Computed values

GaMnNiPd (100) surface in I-4m2, 9.5 Å slab | PBEsol+DMFT | maximum long-time d-shell magnetic moment in the paramagnetic phase 4.014 μ_B | largest instantaneous d-shell magnetic moment 4.079 μ_B